DFT results

crystal & space group & system & functional & remark & result & measured \\
\hline
zinc-blende beryllium sulfide & - & - & DFT (r2SCAN) & - & length of lattice vector a 4.873 Å; mass per unit volume 2.358 g/cm3; ⟨d$_{NN}$⟩ 2.110 Å; mean bond length at the Be site for 4-fold coordination 2.110 Å & a = 4.865 Å (sphalerite, 298 K), density = 2.36 g/cm³ (ZnS type) \\
CsCd$_2$BO$_3$BrCl & R3 & - & hybrid DFT (HSE06) & - & E$_f$ -1.77 eV atom⁻¹ & - \\
TiMoCN & P31m & - & PET-OMAD-S (machine-learned potential) & - & cell volume per atom 10.6 Å^3/atom & - \\
Ga$_3$B$_2$P$_5$ & Imm2 & - & SevenNet-0 (machine-learned potential) & - & cell volume per atom 16.6 Å^3/atom & - \\
BaMg$_3$Te$_4$ & Pm$\bar{3}$m & - & PET-OMAD-S (machine-learned potential) & doubtful: the cell and its end members may not have kept one structure & enthalpy of mixing ΔH$_{mix}$ from the Fm$\bar{3}$m end members BaTe and MgTe 213.0 meV per atom & - \\
Cu2HgSnS4 & I-42m & +1% uniaxial strain along [110] & DFT (r2SCAN) & - & length of lattice vector a 5.617 Å; c-axis length 10.85 Å; mass per unit volume 5.574 g/cm3; ⟨d$_{NN}$⟩ 2.360 Å; distance from copper to the closest atom in its first coordination shell 2.309 Å; d$_{max}$ from Cu to its first coordination shell 2.313 Å & unstrained Cu2HgSnS4 (tetragonal, I-42m): a = 5.575 Å, density = 5.56 g/cm³ \\
ScInZnSe$_3$ & Cmcm & - & PET-OMAD-S (machine-learned potential) & - & E$_f$ -0.98 eV atom⁻¹ & - \\
Y$_2$HfC$_3$ & I4/mmm & - & HISS & - & cell volume per atom 14.8 Å^3/atom & - \\
YNiCu & P$\bar{6}$m2 & - & DFT (r2SCAN) & - & E$_f$ -0.28 eV atom⁻¹ & - \\
RuCoNiAl$_3$ & P4mm & +1% biaxial strain in the (001) plane & r²SCAN+rVV10 & - & cell volume per atom 12.3 Å^3/atom & - \\
Sc6Ga2N & Fm-3m & +1% biaxial strain in the (001) plane, other dimensions held & DFT-PBEsol & - & ρ$_{ab}$ (phonon-limited, 300 K) 54.16 μΩ·cm; phonon-limited resistivity along the c axis at 300 K 54.30 μΩ·cm; e-ph coupling constant 0.292; electronic mean free path at T = 300 K 4.497 nm & - \\
In$_2$AlBAs$_4$ & Amm2 & - & hybrid DFT (HSE06) & - & computed bandgap 0.23 eV & - \\
TiNbVW & F-43m & - & DFT-PBEsol & - & lowest optical phonon frequency at Γ (imaginary shown as negative) 166.6 cm⁻¹ & - \\
Si$_5$Ge$_3$Sn$_2$ & R3m & at 4 GPa & DFT (LDA) & - & cell volume per atom 22.2 Å^3/atom & - \\
NaIrTe$_2$ & P6$_3$/mmc & - & DFT (r2SCAN) & - & mass per unit volume 7.488 g/cm3; ⟨d$_{NN}$⟩ 2.844 Å; length of lattice vector a 4.041 Å; c-axis length 14.75 Å; average of the 6 shortest interatomic distances from the Na site 3.315 Å & - \\
SrCu$_2$ & I4$_1$/amd & - & DFT-PBEsol & - & E$_f$ 0.00 eV atom⁻¹ & - \\
RbTlSn$_2$Cl$_6$ & R3 & - & DD-RSH-CAM+SOC & - & computed bandgap 3.72 eV & - \\
AgSn$_2$ & Fm$\bar{3}$m & - & DFT (LDA) & without LO-TO splitting & highest-frequency Γ mode without LO–TO splitting 124 cm⁻¹ & - \\
Mg$_3$SSe$_2$ & Immm & - & PET-OMat-S (machine-learned potential) & - & cell volume per atom 19.9 Å^3/atom & - \\
LiTlZrF$_6$ & P312 & +1.5% biaxial strain in the (0001) plane & DFT-PBEsol & without LO-TO splitting & highest-frequency Γ mode without LO–TO splitting 563 cm⁻¹ & - \\
CaAg2Au3 & R3m & - & DFT (r2SCAN) & - & near-Fermi-level density of states (DOS, window half-width ≈ 0.4 eV) 0.343 states/eV per atom; highest Gamma-point phonon wavenumber of the calculated cell 226.2 cm⁻¹; enthalpy of mixing ΔH$_{mix}$ from the F$\bar{4}$3m end members CaAu$_5$ and CaAg$_5$ -59.49 meV per atom & - \\
AgGaSnSe$_4$ & I$\bar{4}$ & - & DFT-PBEsol & without LO-TO splitting & highest-frequency Γ mode without LO–TO splitting 242 cm⁻¹ & - \\
Pd$_6$Ge$_2$Si & P$\bar{6}$ & - & SOGGA & - & near-Fermi-level density of states (DOS, window half-width ≈ 0.2 eV) 0.204 states/eV per atom & - \\
Cs$_2$RbIrCl$_6$ & Fm$\bar{3}$m & - & DFT (r2SCAN) & - & lowest optical phonon frequency at Γ (imaginary shown as negative) 20.18 cm⁻¹ & - \\
Sc2GaN3 & Pmmm & - & RS-DDH & - & computed minimum direct band gap 1.456 eV & - \\
MgZn3S2Se2 & Fmm2 & on the lattice of MgCd3S2Se2 & B3PW91 & - & computed minimum direct band gap 2.489 eV & - \\
Ca2RuIrGaSi & Pmm2 & - & hybrid DFT (HSE06) & - & cell volume per atom 20.8 Å^3/atom & - \\
Ba$_2$SrIn$_2$AsP$_3$ & Cm & - & SOGGA & - & E$_f$ -0.79 eV atom⁻¹ & - \\
MgSe$_2$ & R$\bar{3}$m & +3.6% biaxial strain in the (0001) plane & PET-OMat-S (machine-learned potential) & - & cell volume per atom 26.9 Å^3/atom & - \\
Au2ZnGeTe4 & I-42m & - & MACE-MPA-0 (machine-learned potential) & - & E$_f$ -0.16 eV atom⁻¹ & - \\
V$_2$Pt & Fmmm & - & PBEsol+SOC & - & near-Fermi-level density of states (DOS, window half-width ≈ 0.2 eV) 1.201 states/eV per atom & - \\
Mg$_3$Ga & Pm$\bar{3}$m & - & DFT-PBEsol & - & cell volume per atom 20.0 Å^3/atom & - \\